monoclinic C$_{13}$H$_{12}$O$_{5}$ in P2$_{1}$, No. 4; r2SCAN+rVV10 shifted to the HSE06 gap; photon energy at which the direct absorption coefficient reaches 1 μm⁻¹: 4.64 eV; calculated offset of the absorption onset above the band gap: 0.01 eV; photon energy at which the direct absorption coefficient reaches 10 μm⁻¹: 4.68 eV; direct absorption coefficient at 589 nm: 0.00 per μm; η$_{max}$ of an ideal 0.5 μm thick solar cell (direct transitions only): 0.0 %